Task: estimate the PBEsol result for Cu4Zr2TeS5 (Cm, No. 8) (remark: doubtful: the cell and its end members may not have kept one structure).
Answer: ΔE_mix vs. C2/m Cu2ZrTe3 and C2/m Cu2ZrS3 12.77 meV per atom